Cu4ZnCdO8 (F-43m) by DFT-PBEsol -> ΔE_f -0.7 eV atom⁻¹